Calculated properties

* Au3AlRh2S6 in C2/m: LDA (VWN) (remark: doubtful: it includes the strain energy of another functional's geometry) formation energy referenced to the R-3m phases of AuRhS2 and AuAlS2 -32.18 meV per atom